{"compound": "InSiTe3", "space_group": "P-31m", "system": "(0001) biaxial strain, ε = +1%", "method": "HSE06+D3", "lattice parameter a [Å]": 7.120, "unit-cell edge length c [Å]": 7.253, "mass per unit volume [g/cc]": 5.483, "average nearest-neighbour interatomic distance [Å]": 2.569, "min. Te–1NN distance [Å]": 2.509, "longest Te–X distance (X = first-shell neighbor) [Å]": 2.509}
{"compound": "Ni12Pt3Fe", "space_group": "P4/mmm", "method": "PBEsol", "lattice parameter a [Å]": 3.575, "unit-cell edge length c [Å]": 14.27, "mass per unit volume [g/cc]": 12.25, "average nearest-neighbour interatomic distance [Å]": 2.499}
{"compound": "ordered Sn0.5Si6.5Pb", "space_group": "P-42m", "system": "(001) biaxial strain, ε = +2.4%", "method": "r2SCAN", "lattice parameter a [Å]": 5.800, "unit-cell edge length c [Å]": 11.20, "mass per unit volume [g/cc]": 3.958, "average nearest-neighbour interatomic distance [Å]": 2.445, "min. Pb–1NN distance [Å]": 2.602, "longest Pb–X distance (X = first-shell neighbor) [Å]": 2.623}
{"compound": "HgAg2GeS2Te2", "space_group": "Fmm2", "method": "r2SCAN", "lattice parameter a [Å]": 8.461, "length of lattice vector b [Å]": 8.780, "unit-cell edge length c [Å]": 11.92, "mass per unit volume [g/cc]": 6.062, "average nearest-neighbour interatomic distance [Å]": 2.468}
{"compound": "V6Ni3Pt", "space_group": "Amm2", "system": "at 4 GPa", "method": "r2SCAN", "lattice parameter a [Å]": 3.594, "length of lattice vector b [Å]": 3.552, "unit-cell edge length c [Å]": 19.24, "mass per unit volume [g/cc]": 9.150, "average nearest-neighbour interatomic distance [Å]": 2.527, "min. Pt–1NN distance [Å]": 2.527}
{"compound": "CePtSi", "space_group": "I41md", "system": "at 3 GPa", "method": "r2SCAN", "lattice parameter a [Å]": 4.080, "unit-cell edge length c [Å]": 14.60, "mass per unit volume [g/cc]": 9.927, "average nearest-neighbour interatomic distance [Å]": 2.631, "min. Ce–1NN distance [Å]": 3.120, "longest Ce–X distance (X = first-shell neighbor) [Å]": 3.198, "measured": "CePtSi (LaPtSi type, I41md) at ambient pressure: a = 4.202, c = 14.484 Å"}
{"compound": "NiPt4Fe4", "space_group": "I4/mmm", "method": "PBEsol", "lattice parameter a [Å]": 8.058, "unit-cell edge length c [Å]": 3.642, "mass per unit volume [g/cc]": 14.92, "average nearest-neighbour interatomic distance [Å]": 2.610, "min. Fe–1NN distance [Å]": 2.596, "longest Fe–X distance (X = first-shell neighbor) [Å]": 2.721}
{"compound": "RhAgF6", "space_group": "R-3", "method": "r2SCAN", "lattice parameter a [Å]": 5.019, "mass per unit volume [g/cc]": 5.111, "average nearest-neighbour interatomic distance [Å]": 1.949}